crystal & symmetry & case & theory & remark & result \\
\hline
NaCaLaF6 & #143 & Y_La defect, 1 in 6 & GAM & doubtful: it includes the strain energy of another functional's geometry & substitution energy E_sub 0.2 eV \\
Nb (niobium) & #227 & (1 1 1) facet, 6.6 Å film & HSE & - & density of states within about 0.2 eV of the Fermi energy 0.610 states/eV per atom \\
Hf2NbVN4 & #8 & (0 1 0) facet, 4.7 Å film & PET-OMat-S (machine-learned potential) & - & surface energy σ 2.4 J m⁻² \\
NiTeO & P4/nmm & N substituting for O, 25% N & r²SCAN+SOC & - & density of states within about 0.4 eV of the Fermi energy 0.654 states/eV per atom \\
La2Ir3PdAl4 & #115 & Pd_La (q = 0) defect, 40-atom cell & r²SCAN & - & density of states within about 0.4 eV of the Fermi energy 0.522 states/eV per atom \\
CuGa2AsSe2 & #119 & Cl_Se defect, 1 in 10 & HSE & doubtful: it includes the strain energy of another functional's geometry & substitution energy E_sub 1.1 eV \\
AgCu4AuSn2 & #38 & Zn_Ag defect, 1 in 4 & HSEsol & - & density of states within about 0.4 eV of the Fermi energy 0.210 states/eV per atom \\
Ag2Cu3NiSn2 & #6 & V_Ag (q = 0) defect (next to 2 Ag, 4 Cu, 2 Ni and 4 Sn), 32-atom cell & r²SCAN & - & density of states within about 0.4 eV of the Fermi energy 0.377 states/eV per atom \\
LiNbIrAl & #216 & - & HISS & - & calculated largest E_g near the Fermi energy 0.959 eV; calculated HOMO-LUMO energy gap ΔE_HL 0.959 eV \\
RuRhCo2Ni & #8 & - & r²SCAN & - & ΔH_f 0.1 eV per atom \\
KPbP & #186 & P_Pb (q = 0) defect, 24-atom cell & vdW-DF2 & - & calculated HOMO-LUMO energy gap ΔE_HL 0.000 eV \\
Nb2MoGa2 & #127 & (1 0 1) facet, 9.3 Å film & r²SCAN & - & mean nearest-neighbor separation 2.564 Å; height difference between the highest and lowest nuclei in the film 8.794 Å; shortest nearest-neighbor distance 2.441 Å \\
Mn2Co3Si & #65 & - & PBEsol+DMFT & - & calculated band-gap energy 0.0 eV \\
Gd2BiO2 & #139 & (1 0 0) facet, 5.8 Å film & PET-OMat-S (machine-learned potential) & - & surface energy σ 0.7 J m⁻² \\
NiTe & I4/m & (100) surface, 13.6 Å film & optB88-vdW & - & WF 4.4 eV \\
BaPt2GeBi & #11 & (0 1 0) facet, 4.7 Å film & HISS+SOC & - & calculated band-gap energy 0.0 eV \\
CoNiCuAl2 & #156 & Au_Cu defect, 1 in 6 & BLYP & doubtful: it includes the strain energy of another functional's geometry & substitution energy E_sub -0.1 eV \\
Sb3AsN4O4 & #1 & - & HSE & - & electron effective mass 0.48 m0 \\
Hf2S3Te & Pm & sheet, 1 layer & DFT-LDA & doubtful & WF 5.2 eV \\
In2Al2PAs3 & #156 & P_In (q = 0) defect (site 2 of 2), 32-atom cell & revTPSS & - & calculated HOMO-LUMO energy gap ΔE_HL 0.067 eV \\
ZnCuW2S8 & #5 & - & rev-vdW-DF2 & - & ΔH_f -0.4 eV per atom \\
YScIn2N4 & #139 & V_Y (q = 0) defect, 32-atom cell & r²SCAN & - & total spin magnetic moment of the cell 3 μ_B; max. atomic spin moment m_s 0.413 μ_B \\
Pb4Sn3S7 & #44 & S_Pb (q = 0) defect (site 3 of 4), 28-atom cell, from the pure elements & HSE & doubtful: it includes the strain energy of another functional's geometry & ΔE_f 3.2 eV \\
CaZnGe & #194 & Zn_Ge (q = 0) defect, 24-atom cell & vdW-DF3-opt2 & - & density of states within about 0.4 eV of the Fermi energy 0.301 states/eV per atom \\
Cu6Zn & R-3 & Hg substituting for Zn, 1 in 4 & SevenNet-l3i5 (machine-learned potential) & - & substitution energy E_sub 1.2 eV \\
HfTa4C4 & I4/m & - & vdW-DF-cx & - & density of states within about 0.4 eV of the Fermi energy 0.386 states/eV per atom \\
SrAuP & #109 & (1 0 0) facet, 6.4 Å film & GGA-PBEsol & doubtful & density of states within about 0.2 eV of the Fermi energy 0.410 states/eV per atom \\
Ba2IrO6 & Fm-3m & (110) surface, 11.4 Å film & GGA-PBEsol & - & density of states within about 0.2 eV of the Fermi energy 0.685 states/eV per atom \\
Ca2Sn2AsP & #99 & - & GGA-PBEsol & - & lowest optical phonon frequency at Γ (imaginary shown as negative) 36.48 1/cm \\
La5Ru2Au & #69 & - & GGA-PBEsol & - & density of states within about 0.4 eV of the Fermi energy 0.917 states/eV per atom \\
Cr2CuC & #59 & - & PET-OMat-S (machine-learned potential) & - & Debye temperature from elastic constants 412.4 K \\
NiCuTe & #129 & - & r²SCAN & - & calculated band-gap energy 0.0 eV \\